Calculations on the initial uptake of bis(ethylcyclopentadienyl)ruthenium after the inhibitor butylamine (100 Pa; a layer with a one-molecule gap in each cell wherever it stays) on bare Ru(0001) vs. methylated amorphous SiO$_2$ standing in for SiOCH, σ(Si-CH$_3$) = 2.8 nm⁻², σ(OH) = 1.4 nm⁻² (precursor at 10 Pa) with transition-state theory on r²SCAN+rVV10 (no better than guessing on published processes) (remark: this method missed its lab check on sticking probabilities; first steps on ideal surfaces, not a film's selectivity; one patch of a glass that a learned potential made; the limits are for a further step that takes 1 s or no time; the slab may have a lower form; this approach missed its lab check on selectivity; uptake on Ru(0001) may be too high; uptake on SiOCH may be too high) yield a lower bound on log10 of the ratio of uptake rates, Ru(0001) to SiOCH, at 150 °C of 18.8 and an upper estimate of log10 of the uptake rate on Ru(0001) relative to SiOCH at 150 °C of 22.8.